Simulation summary

Task: estimate the r2SCAN meta-GGA result for Ti5Co6Cu in Immm (under uniaxial strain of +3% in the [001] direction, other dimensions fixed).
Answer: theoretical band gap 0.0 eV

Task: estimate the DFT (PBEsol) result for β-trilithium nitride (+1.5% [11-20]/[1-100] shear strain).
Answer: theoretical band gap 1.2 eV
As measured, unstrained Li3N (P6/mmm) has a band gap of 2.2 eV (300 K).

Task: estimate the optPBE-vdW result for Sc2Hf2CoIrCu2 in P-4m2 (+4.5% biaxial strain in the (100) plane).
Answer: density of states within about 0.2 eV of the Fermi level 0.788 states/eV per atom

Q: What does rVV10 give for Zr4Ta4TeSe3 in I4mm (remark: doubtful)?
A: The elastic constant C12 is 24.62 GPa.

Q: What does r2SCAN+SOC give for Sr2Hg2InGa5 in C2?
A: The energy of formation is -0.5 eV/atom.

Q: What does PET-OMAD-S (machine-learned potential) give for Al6N3PAs2 in P3m1?
A: The lowest optical phonon at the zone centre (negative if imaginary) is 25.25 cm⁻¹.

Q: What does r2SCAN meta-GGA give for CoNi3Au2Sn8 in Pm?
A: The density of states within about 0.4 eV of the Fermi level is 0.353 states/eV per atom.

Task: estimate the DFT (PBEsol) result for Mn4FeNi3 in Pmmm.
Answer: volume 12 Å³/atom

Task: estimate the HLE16 result for K2CdZnF6 in Fm-3m.
Answer: theoretical band gap 6.4 eV

Task: estimate the DFT (PBEsol) result for HfSc2Ga4 in Immm.
Answer: volume 18 Å³/atom

Q: What does HSE06+D3(BJ) give for C14H8S6 in P21/c (at 4 GPa) (remark: doubtful: the cell isn't fully relaxed; without LO-TO splitting)?
A: The top optical phonon is 3342 cm-1.

Q: What does DFT (PBEsol) give for HfZrB2 in P4/mmm?
A: The elastic Debye temperature is 437.5 K.

Task: estimate the r2SCAN meta-GGA result for LaVNO in P4/mmm.
Answer: volume 15 Å³/atom

Task: estimate the MN15-L result for TaCr2BC in Pmc21 (fixed TaMo2BC cell).
Answer: net moment 0.7 μB/atom

Q: What does vdW-DF-cx give for Sr2RuS4 in I4/mmm (at 2 GPa)?
A: The density of states within about 0.2 eV of the Fermi level is 0.669 states/eV per atom.

Task: estimate the HSE12s result for Ca2Co2Cu in Immm (ferromagnetic alignment) (remark: doubtful: the run may have ended in a false, metastable or unconverged electronic or spin state).
Answer: net moment 0.6 μB/atom